a shorted capacitor of polar (Pca21) Hf0.5Zr0.5O2 (001) between Mo(110) electrodes, 8 cation planes thick, ordered alloy, bcc Mo strained to fit the film, abrupt single-domain model, polarization counted from cubic fluorite, with 1/2 O removed and 1/2 N added for each outermost cation at its top interface, polarized away from the top interface, at the interface that the polarization points toward; r2SCAN+rVV10 (remark: not checked against measurements; the film reconstructed here); areal density of contacts from the film's Zr to the electrode's Mo 13.9 per nm²; shortest length of contacts from the film's Zr to the electrode's Mo 2.79 Å; mean length of contacts from the film's Zr to the electrode's Mo 3.18 Å
(001)-oriented polar orthorhombic Hf0.5Zr0.5O2 (space group Pca2_1) between short-circuited molybdenum-terminated MoN(0001) electrodes, 8 cation planes thick, ordered alloy, NiAs-type MoN strained to fit the film, abrupt single-domain model, polarization counted from cubic fluorite, at the interface that the polarization points away from; r2SCAN+rVV10 (remark: not checked against measurements; the electrode is strained by up to 8.1%); areal density of contacts from the film's Zr to the electrode's Mo 11.4 per nm²; shortest length of contacts from the film's Zr to the electrode's Mo 3.14 Å; mean length of contacts from the film's Zr to the electrode's Mo 3.31 Å
(001)-oriented polar orthorhombic ZrO2 (space group Pca2_1) between short-circuited nitrogen-terminated MoN(0001) electrodes, 8 cation planes thick, NiAs-type MoN strained to fit the film, abrupt single-domain model, polarization counted from cubic fluorite, at the interface that the polarization points toward; r2SCAN+rVV10 (remark: not checked against measurements; the electrode is strained by up to 7.6%; an electrode reconstructed; the film reconstructed here); areal density of contacts from the film's Zr to the electrode's Mo 22.5 per nm²; shortest length of contacts from the film's Zr to the electrode's Mo 3.23 Å; mean length of contacts from the film's Zr to the electrode's Mo 3.55 Å